Simulation summary

| Formula | Case | Functional | Remark | Result |
|---|---|---|---|---|
| α-cristobalite SiO2(101) with 4.9 single silanols per nm² | band of the bend of OH bonded to Al and Si (one mode per cell) at the reacting site after the step Al-O-H* + HfCl4 → Al-O-HfCl3* + HCl (earlier: AlMe3 monomer binds at O-H and loses Me as CH4, then H2O replaces the grafted group's Me with OH, releasing CH4 (twice)), 1.6 nm² cell | r²SCAN+rVV10 | not checked against measurements; the product may have lower forms | I$_{IR}$ per cell (E ⊥ surface) 100 km/mol |
| bare W(110) | band of the umbrella of CH3 bonded to Si and W (mixed with the antisymmetric deformation of CH3 bonded to Si and W; 2 modes per cell) at the reacting site after the step SiMe3(NMe2) → SiMe3* + NMe2*, 1.1 nm² cell | DFT-PBEsol | not checked against measurements; the product may have lower forms | I$_{IR}$ per cell (E ⊥ surface) 3.7 km/mol |
| Si(111) surface with all other sites capped by H | band of the symmetric Si-H stretch of SiH2 bonded to two Si (one mode per cell) at the reacting site after the step Si2H6(g) → Si2H5* + H* (at two neighbouring top atoms (bare Si and bare Si)), in-plane cell area of 1.2 nm² | DFT-PBEsol | not checked against measurements; the product may have lower forms | I$_{IR}$ per cell (E ⊥ surface) 1.8 km/mol |
| amorphous InGaZnO$_{4}$ with 6.9 OH/nm² | band of the Zn-C stretch of CH2 bonded to C and Zn (mixed with the Ga-O stretch of O bonded to Ga, In and Zn; one mode per cell) at the reacting site after the step O-H* + ZnEt2 → O-ZnEt* + C2H6, in-plane cell area of 1.2 nm² | rev-vdW-DF2 | not checked against measurements; one small patch, and a learned potential made the glass; the product may have lower forms | I$_{IR}$ per cell (E ⊥ surface) 5.7 km/mol |
| OH-terminated α-Al$_{2}$O$_{3}$(0001) with 15.3 bridging OH nm⁻² | band of the O-H stretch of hydrogen-bonded OH bonded to two Al (the higher in wavenumber of 2 such; one mode per cell) at the reacting site after the step O-H* + SiPh(OMe)3 → O-SiPh(OMe)2* + MeOH, in-plane cell area of 1.4 nm² | rev-vdW-DF2 | not checked against measurements; the product may have lower forms | I$_{IR}$ per cell (E ⊥ surface) 90 km/mol |
| hydroxyl-covered (0001) facet of hexagonal-phase La$_{2}$O$_{3}$ (10.0 OH/nm²) | band of the antisymmetric La-O stretch of O bonded to three La and Si (mixed with the skeletal bend at Si bonded to three C and O; skeletal bend at La bonded to six O; one mode per cell) at the reacting site after the step O-H* + SiMe3(NMe2) → O-SiMe3* + HNMe2, in-plane cell area of 1.2 nm² | DFT-PBEsol | not checked against measurements; one of several forms of this termination; the product may have lower forms; less sure, as it couples to atoms that were held; rough, from few k-points | in-plane IR intensity per cell (x + y) 110 km/mol |
| bare (110)-oriented Mo | band of the symmetric C-H stretch of CH3 bonded to Si (one mode per cell) at the reacting site before the step Cl* + SiMe3* → SiMe3Cl (earlier: SiMe3Cl dissociates at its bond to Cl), in-plane cell area of 1.1 nm² | r²SCAN+rVV10 | not checked against measurements | I$_{IR}$ per cell (E ⊥ surface) 8.0 km/mol |
| bare (111)-oriented Ir | band of the antisymmetric deformation of CH3 bonded to Si (mixed with the antisymmetric deformation of CH3 bonded to N; umbrella of CH3 bonded to N; 5 modes per cell) at the reacting site after the step SiMe3* → SiMe2* + Me* (earlier: SiMe3(NMe2) dissociates at its bond to NMe2), in-plane cell area of 1.0 nm² | r²SCAN+rVV10 | not checked against measurements; the product may have lower forms | I$_{IR}$ per cell (E ⊥ surface) 1.4 km/mol |